Q: What does HISS give for oxygen vacancy near the a-SiO2/a-InGaZnO4 interface (model 2) (0.5 Å into the amorphous InGaZnO4 from interface 2, total charge +1, reaction: H in the O vacancy → the vacancy + H on a nearby anion) (remark: one path at one site in one model; may include a change elsewhere in the stack; not checked against measurements)?
A: The forward barrier height is 1.27 eV, the activation energy of the reverse reaction is 0.50 eV and the ΔE = E_final − E_initial is 0.77 eV.

Q: What does r2SCAN+rVV10 give for a Si dangling bond (backed by two Si and one O) near the interface of SiO2 on Si(001) under 1.5% biaxial tension (0.7 Å into the Si from interface 2, total charge 0, reaction: Si• + H2 → Si-H + H) (remark: one path at one site in one model; the released atom ends up bonded, not free; the same calculation in HSE06 missed its lab check)?
A: The forward barrier height is 0.47 eV, the activation energy of the reverse reaction is 0.56 eV and the ΔE = E_final − E_initial is -0.09 eV.

Task: estimate the HISS result for normal Si-Si bond near the interface between Si(001) and Si4O5N2 (1.0 Å into the Si from interface 1, total charge +1, reaction: among the atoms of Si-H-Si, a step that breaks Si-H and Si-H and forms Si-Si and O-H) (remark: one path at one site in one model; a more direct path may be much lower; not checked against measurements).
Answer: forward barrier height 2.21 eV

Q: What does HSE06 give for an O vacancy near the interface in HfO2/SiO2/Si(001) (2.6 Å into the amorphous SiO2 from interface 1, the upper (001) face of Si against SiO2, total charge 0, reaction: among the atoms of Si-Si + HF, a step that breaks F-H and forms Hf-O, O-Hf, Si-H and Si-F) (remark: one path at one site in one model; a more direct path may be much lower; the reactants have a lower arrangement; not checked against measurements)?
A: The forward barrier height is 0.79 eV.

Q: What does r2SCAN+rVV10 give for a twofold-coordinated N with a dangling bond (bonded to two Si) near Si3N4/GaN interfaces on polar GaN faces (2.7 Å into the amorphous Si3N4 from interface 1, the Ga face, (0001), of GaN against Si3N4, total charge 0, reaction: N-H + H′2 → N-H′ + HH′) (remark: one path at one site in one model; the bonds that change differ from those named; more than one step, with one saddle converged; not checked against measurements)?
A: The forward barrier height is 0.20 eV and the activation energy of the reverse reaction is 1.29 eV.

Task: estimate the HISS result for an O vacancy near the interface of amorphous HfO2 on amorphous InGaZn4O7 (0.2 Å into the amorphous HfO2 from interface 1, total charge 0, reaction: the O vacancy + H2 → 2 H on its cations) (remark: one path at one site in one model; more than one step, with one saddle converged; not checked against measurements).
Answer: forward barrier height 0.48 eV and activation energy of the reverse reaction 2.23 eV

Task: estimate the r²SCAN result for a regular Zn-O bond near the interface of amorphous Al2O3 on amorphous InGaZn4O7 (0.2 Å into the amorphous Al2O3 from interface 1, total charge 0, reaction: among the atoms of Zn-O + HF, a step that breaks Zn-O, O-H, O-Al, Al-O, Al-O, Al-O, Al-O and F-H and forms Ga-O, O-Al, O-Al, O-Al, Al-O, Al-F, Al-O, Al-O, Al-O, Al-F, Al-O and O-H) (remark: one path at one site in one model; a more direct path may be much lower; an end point may not be fully relaxed; more than one step, with one saddle converged; the path dips below its start; not checked against measurements).
Answer: forward barrier height 0.24 eV

Q: What does r²SCAN give for a Ga dangling bond with two As and one O back-bond near the Al2O3/cation-terminated In0.5Ga0.5As(001) interface (0.5 Å into the In0.5Ga0.5As from interface 1, the upper cation-terminated (001) face of In0.5Ga0.5As against Al2O3, total charge 0, reaction: Ga• + H2 → Ga-H + H) (remark: one path at one site in one model; the released atom ends up bonded, not free; not checked against measurements)?
A: The forward barrier height is 0.87 eV.

Task: estimate the RPBE result for O-vacancy defect near the interface of an amorphous HfO2 film on amorphous In3GaZn2O8 (1.2 Å into the amorphous In3GaZn2O8 from interface 1, total charge 0, reaction: the O vacancy + H2 → 2 H on its cations) (remark: one path at one site in one model; not checked against measurements).
Answer: forward barrier height 1.45 eV, activation energy of the reverse reaction 1.46 eV and ΔE = E_final − E_initial -0.01 eV

Task: estimate the r²SCAN result for O-vacancy defect near the interface of an amorphous Al2O3 film on amorphous In3GaZn2O8 (2.4 Å into the amorphous In3GaZn2O8 from interface 2, total charge +1, reaction: H in the O vacancy → the vacancy + H on a nearby anion) (remark: one path at one site in one model; may include a change elsewhere in the stack; an end point may not be fully relaxed; not checked against measurements).
Answer: forward barrier height 0.91 eV, activation energy of the reverse reaction 1.05 eV and ΔE = E_final − E_initial -0.15 eV

Q: What does LC-ωPBE give for three-coordinated Si defect (2 × Si, 1 × O neighbors) near the interface of Si(001) with a SiO2/Hf0.5Zr0.5O2 stack, SiO2 next to the Si (0.6 Å into the Si from interface 1, the upper (001) face of Si against SiO2, total charge 0, reaction: Si• + H2 → Si-H + H) (remark: one path at one site in one model; the released atom ends up bonded, not free; the same calculation in HSE06 missed its lab check)?
A: The forward barrier height is 1.10 eV, the activation energy of the reverse reaction is 0.90 eV and the ΔE = E_final − E_initial is 0.20 eV.

Q: What does HSE06 give for an O dangling bond (backed by one Ge) near the interface of GeO2 on Ge(001) (5.0 Å into the amorphous GeO2 from interface 2, total charge 0, reaction: O-H + H′2 → O-H′ + HH′) (remark: one path at one site in one model; not checked against measurements)?
A: The forward barrier height is 2.86 eV, the activation energy of the reverse reaction is 2.86 eV and the ΔE = E_final − E_initial is 0.00 eV.

Q: What does HSE06 give for a near-interface N dangling bond back-bonded to two Al and one Ga for Si3N4 on polar Al0.25Ga0.75N faces (0.8 Å into the Al0.25Ga0.75N from interface 2, the N face, (000-1), of Al0.25Ga0.75N against Si3N4, total charge 0, reaction: N-H + H′2 → N-H′ + HH′) (remark: one path at one site in one model; an end point may not be fully relaxed; more than one step, with one saddle converged; not checked against measurements)?
A: The forward barrier height is 0.93 eV.

Task: estimate the r²SCAN result for regular O atom near the a-HfO2/a-InGa3Zn2O8 interface (4.1 Å into the amorphous InGa3Zn2O8 from interface 1, total charge +1, reaction: O-H → H on another O, sought towards the channel's middle) (remark: one path at one site in one model; not checked against measurements).
Answer: forward barrier height 0.28 eV, activation energy of the reverse reaction 0.10 eV and ΔE = E_final − E_initial 0.18 eV

Task: estimate the HSE06 result for O-vacancy defect near the interface of an amorphous Al2O3 film on amorphous InGaZnO4 (0.6 Å into the amorphous Al2O3 from interface 1, total charge +2, reaction: H in the O vacancy + H on a nearby anion → the vacancy + H2) (remark: one path at one site in one model; not checked against measurements).
Answer: forward barrier height 1.43 eV, activation energy of the reverse reaction 0.66 eV and ΔE = E_final − E_initial 0.77 eV

Q: What does HISS give for a dangling orbital on nitrogen back-bonded to one Al and two Ga atoms close to where Al2O3 meets the Al0.25Ga0.75N(0001) surface (1.1 Å into the Al0.25Ga0.75N from interface 2, the N face, (000-1), of Al0.25Ga0.75N against Al2O3, total charge 0, reaction: N• + H2 → N-H + H) (remark: one path at one site in one model; the start was held apart, and is no minimum; a doubtful saddle; no saddle lies above both ends; not checked against measurements)?
A: The forward barrier height is 0.00 eV.

Task: estimate the r²SCAN result for a Ga dangling bond (backed by three N) near the interface of SiO2 on the polar faces of GaN (0.7 Å into the GaN from interface 1, the Ga face, (0001), of GaN against SiO2, total charge 0, reaction: Ga• + H2 → Ga-H + H) (remark: one path at one site in one model; the released atom ends up bonded, not free; not checked against measurements).
Answer: forward barrier height 0.81 eV, activation energy of the reverse reaction 0.23 eV and ΔE = E_final − E_initial 0.59 eV

Task: estimate the HISS result for a Si dangling bond back-bonded to three O atoms near the interface of SiO2 on Si0.75Ge0.25(110) strained to Si (4.3 Å into the amorphous SiO2 from interface 2, total charge +1, reaction: Si-H + H on an anion → bare Si + H2) (remark: one path at one site in one model; the same calculation in HSE06 missed its lab check).
Answer: forward barrier height 1.06 eV, activation energy of the reverse reaction 0.27 eV and ΔE = E_final − E_initial 0.79 eV

Task: estimate the r2SCAN+rVV10 result for regular Zr–O bond near the interface between amorphous SiO2 and amorphous ZrO2 on top of it (2.1 Å into the amorphous ZrO2 from interface 1, total charge 0, reaction: Zr-O + H2O → Zr-OH + H-O) (remark: one path at one site in one model; the bonds that change differ from those named; an end point may not be fully relaxed; may include a change elsewhere in the stack; more than one step, with one saddle converged; not checked against measurements).
Answer: forward barrier height 1.78 eV

Task: estimate the HSE06 result for an O vacancy near the interface of SiO2 on the polar faces of 4H-SiC (3.1 Å into the amorphous SiO2 from interface 1, the Si face, (0001), of 4H-SiC against SiO2, total charge 0, reaction: Si-Si + H2 → Si-H + H-Si) (remark: one path at one site in one model; not checked against measurements).
Answer: forward barrier height 1.74 eV, activation energy of the reverse reaction 2.55 eV and ΔE = E_final − E_initial -0.81 eV

Q: What does r²SCAN give for an O vacancy near the interface of amorphous Al2O3 on bixbyite In2O3(001) (2.5 Å into the bixbyite In2O3 from interface 2, total charge 0, reaction: the O vacancy + H2 → 2 H on its cations) (remark: one path at one site in one model; not checked against measurements)?
A: The forward barrier height is 0.31 eV, the activation energy of the reverse reaction is 1.27 eV and the ΔE = E_final − E_initial is -0.97 eV.

Task: estimate the HISS result for an O vacancy near the interface of amorphous Al2O3 on amorphous InGa3Zn2O8 (4.9 Å into the amorphous InGa3Zn2O8 from interface 1, total charge +1, reaction: H in the O vacancy → the vacancy + H on a nearby anion) (remark: one path at one site in one model; not checked against measurements).
Answer: forward barrier height 1.01 eV, activation energy of the reverse reaction 0.58 eV and ΔE = E_final − E_initial 0.42 eV

Q: What does r2SCAN+rVV10 give for a dangling orbital on arsenic back-bonded to two Ga atoms close to where Al2O3 meets the As-terminated (001) face of GaAs (0.7 Å into the GaAs from interface 1, the upper As-terminated (001) face of GaAs against Al2O3, total charge 0, reaction: among the atoms of As• + H2O, a step that breaks O-H and forms As-H and Al-O) (remark: one path at one site in one model; a more direct path may be much lower; the reactants have a lower arrangement; not checked against measurements)?
A: The forward barrier height is 0.37 eV.

Q: What does HSE06 give for an interface-adjacent O vacancy for o-Hf0.5Zr0.5O2(100) on a-SiO2 (0.7 Å into the orthorhombic Hf0.5Zr0.5O2 from interface 1, total charge +2, reaction: H in the O vacancy + H on a nearby anion → the vacancy + H2) (remark: one path at one site in one model; not checked against measurements)?
A: The forward barrier height is 1.12 eV, the activation energy of the reverse reaction is 0.26 eV and the ΔE = E_final − E_initial is 0.86 eV.